{"formula": "Y16MnGa15O48", "sg": "P1, no. 1", "xc": "r2SCANh", "calculated density [g/cm3]": 6.19, "energy relative to the most stable decomposition products [meV per atom]": 65}
{"formula": "TiGe3O8", "sg": "C2/m", "xc": "r²SCAN", "calculated density [g/cm3]": 5.68, "energy relative to the most stable decomposition products [meV per atom]": 27, "E_coh [eV atom⁻¹]": 5.42}
{"formula": "1T-VSe2", "xc": "r2SCAN+rVV10", "calculated density [g/cm3]": 5.63, "energy relative to the most stable decomposition products [meV per atom]": 11, "E_coh [eV atom⁻¹]": 4.29, "DOS at the Fermi level [per eV per atom]": 0.45}
{"formula": "Pm8Al3N6", "sg": "P-3m1, no. 164", "xc": "r²SCAN", "calculated density [g/cm3]": 6.95, "energy relative to the most stable decomposition products [meV per atom]": 45, "DOS at the Fermi level [per eV per atom]": 0.24}
{"formula": "VOsIrZn", "sg": "R-3m, no. 166", "xc": "r²SCAN", "calculated density [g/cm3]": 15.35, "energy relative to the most stable decomposition products [meV per atom]": 9, "E_coh [eV atom⁻¹]": 5.70, "DOS at the Fermi level [per eV per atom]": 0.16}
{"formula": "4H-GaAs", "xc": "r²SCAN", "calculated density [g/cm3]": 5.28, "energy relative to the most stable decomposition products [meV per atom]": 5, "E_coh [eV atom⁻¹]": 3.29, "experimental value": "GaAs (F-43m): cohesive energy = 3.26 eV per atom (bulk 3D crystal); GaAs (zincblende, F-43m): density = 5.32 g/cm³ (300 K)"}
{"formula": "Ba3Ge4Te", "sg": "R3c", "xc": "r2SCAN+rVV10", "calculated density [g/cm3]": 4.98, "energy relative to the most stable decomposition products [meV per atom]": 86, "E_coh [eV atom⁻¹]": 4.10}
{"formula": "NiMn2TiO6", "sg": "R-3, no. 148", "xc": "r2SCAN+U", "calculated density [g/cm3]": 5.09, "energy relative to the most stable decomposition products [meV per atom]": 40}
{"formula": "Zn2ScTi2TaO10", "sg": "Pbcm, no. 57", "xc": "r2SCANh", "calculated density [g/cm3]": 5.30, "energy relative to the most stable decomposition products [meV per atom]": 42}
{"formula": "Co3IrPd4", "sg": "P-3m1, no. 164", "xc": "r²SCAN", "calculated density [g/cm3]": 12.21, "E_coh [eV atom⁻¹]": 4.69, "DOS at the Fermi level [per eV per atom]": 0.717}
{"formula": "VS", "sg": "P2/c", "xc": "r2SCAN+rVV10", "calculated density [g/cm3]": 4.42, "energy relative to the most stable decomposition products [meV per atom]": 57, "E_coh [eV atom⁻¹]": 5.29, "experimental value": "VS (phase not stated): density = 4.89 g/cm³"}
{"formula": "Hf2TiO6", "sg": "C2/c, no. 15", "xc": "r²SCAN", "calculated density [g/cm3]": 8.37, "E_coh [eV atom⁻¹]": 7.43}